crystal  system  theory  remark  log10 of the binding constant at 25 °C
NH3 binding to [Ru(NH3)4(H2O)2]³⁺ in water (giving [Ru(NH3)5(H2O)]³⁺ + H2O)  -  LC-ωPBE-D3(BJ)/SMD//B3LYP-D4 with no outer waters  the same calculation in ωB97M-V/SMD missed its lab check; the method's mean absolute error on like measurements is 8.8 log units  9.2
ligand exchange [Cu(H2O)4]⁺ + C2H3N → [Cu(C2H3N)(H2O)3]⁺ + H2O in water  ligand, in any protonation state: acetonitrile  ωB97M-V/SMD//B3LYP-D4 with 12 explicit outer waters plus a DLPNO-CCSD(T) correction found without them  the same calculation in ωB97M-V/SMD missed its lab check; the method's mean absolute error on like measurements is 2.3 log units  5.4